Computed values

At the r²SCAN+D3(BJ) level, PtSnZrS6 (space group P3m1) (+2.25% shear strain between [11-20] and [1-100]) shows a mean distance to the nearest neighbour of 2.494 Å, a shortest distance from Zr to its first shell of neighbours of 2.543 Å and a longest distance from Zr to its first shell of neighbours of 2.562 Å.